Within r2SCAN meta-GGA, Y11Ni4In9 (space group Cmmm) is found to have a universal anisotropy index A^U of 0.22.